Computed values

[r2SCAN] rhombohedral Ca2IrZn3 (#166): Ir 5d electron count per atom (filled states) = 8.6, iridium 5d band centre (filled states only, Fermi level at zero) = -2.48 eV, Zn 3d electron count per atom (filled states) = 10, zinc 3d band centre (filled states only, Fermi level at zero) = -7.48 eV
[r2SCAN] orthorhombic NpFeC2 (#38): average Bader volume per Np atom = 18.4 Å^3, average Bader volume per Fe atom = 11.5 Å^3, average Bader volume per C atom = 10.2 Å^3
[r2SCAN] hexagonal Ti3NiRhIrGa3 (#174): DOS(E_F) (with SOC) = 0.20 per eV per atom
[r2SCAN] cubic MgInGa4 (#216): average Bader volume per Mg atom = 8.1 Å^3, average Bader volume per In atom = 25.3 Å^3, average Bader volume per Ga atom = 21.2 Å^3
[r2SCAN shifted to the HSE06 gap] monoclinic Ba3Sc2(PO4)4 (#14): n_∞ = 1.69, electronic dielectric constant = 2.86, refractive index n (λ = 589 nm) = 1.71, static electronic birefringence = 0.020, birefringence (λ = 589 nm) = 0.021, V-number = 62
[r2SCAN+rVV10] triclinic C20H14S2 (#2): average volume per atom = 10.4 A^3/atom
[r2SCAN+rVV10] monoclinic Ho4Te3S4 (#12): average Bader volume per Ho atom = 15.8 Å^3, average Bader volume per Te atom = 40.6 Å^3, average Bader volume per S atom = 27.7 Å^3
[r2SCAN] orthorhombic RuAsP (#31): K/G = 1.35, longitudinal sound velocity = 7.00 km/s, transverse wave speed c_T = 4.28 km/s, Debye velocity = 4.72 km/s, Debye temperature (Θ_D) = 562 K, minimum lattice thermal conductivity = 1.4 W/(m K)
[r2SCAN] Fe2TiSb (Fm-3m): maximum spin moment within an atomic sphere = 1.72 μ_B
[r2SCAN] Sc2MgNb (P4/mmm): unscreened free-carrier plasma energy ħω_p = 4.01 eV, minimum unscreened ħω_p over polarizations = 3.28 eV, lowest plasmon energy ħω_pl = 11.63 eV, −ε_1/ε_2 at 633 nm = 0.36, absorptance averaged over the solar spectrum in the opaque limit = 38 %, visible transmittance T_vis at a film thickness of 10 nm = 27 %
[r2SCAN+rVV10] monoclinic La5BiS4 (#12): interband ε_2 at 0.5 eV = 50, interband ε_2 at 0.75 eV = 15, interband ε_2 at 1 eV = 6.9, interband ε_2 at 1.25 eV = 4.0, interband ε_2 at 1.5 eV = 3.4, interband ε_2 at 2 eV = 3.0
[r2SCAN] orthorhombic Cu5AlSi2 (#55): aluminum electric field gradient (V_zz) = -0.88 ×10²¹ V/m², electric field gradient asymmetry η at the aluminum nucleus = 0.13, Al NQCC (absolute value) = 3.11 MHz, highest-frequency Al NQR line = 0.930 MHz, silicon electric field gradient (V_zz) = 0.60 ×10²¹ V/m², electric field gradient asymmetry η at the silicon nucleus = 0.32